Calculated properties

We ran rev-vdW-DF2//r2SCAN+rVV10 on the reaction AlMe3 → AlC2H6* + CH3* (AlMe3 = trimethylaluminium) on amorphous SiO$_2$ surface bearing 4.1 OH groups per nm² (cell footprint 1.45 nm²) (remark: not checked against measurements; one patch of a glass that a learned potential made; the slab has a lower form) and found that its energy change of reaction from isolated reactants to adsorbed products is -2.45 eV.
We ran PBEsol on HSE06 geometries on a vacancy of Zn next to a vacancy of Zn in InGaZnO4 (P2/m) (Ga and Zn ordered in rows, charge -1, spin 1/2, about C1 symmetry, nucleus: In with 5 O at 2.09 to 2.18 Å, 3.23 Å from the atom with the most spin) and found that its indium-115 quadrupole coupling constant eQV_zz/h is 261 MHz and its spin-up minus spin-down electron count in the atom's Voronoi cell is 0.003 electrons.